Computed values

Compound  Case  Functional  Remark  Initial-state Si 2p binding-energy shift caused by the defect (one atom 1.2 Å from the defect's centre) [eV]  Initial-state Hf 4f binding-energy shift caused by the defect (one atom 1.9 Å from the defect's centre) [eV]  Initial-state O 1s binding-energy shift caused by the defect (one atom 2.3 Å from the defect's centre) [eV]  Initial-state O 1s binding-energy shift caused by the defect (one atom 2.4 Å from the defect's centre, the lower in value of 2 sorts there) [eV]  Initial-state O 1s binding-energy shift caused by the defect (one atom 2.4 Å from the defect's centre, the higher in value of 2 sorts there) [eV]  Initial-state O 1s binding-energy shift caused by the defect (one atom 2.5 Å from the defect's centre) [eV]
HfO2/SiO2 on Si(001)  O vacancy (charge 0; 0.1 Å into the amorphous SiO2 from the SiO2/HfO2 interface nearest the channel's upper face; nearest its centre are Si at 1.2 Å, Hf at 1.9 Å and O at 2.3 Å) in a stack  PBEsol on HSE06 geometries  atoms' shifts narrowly missed their lab check; one small model of the interface  -0.33  0.13  0.00  -0.18  0.12  -0.14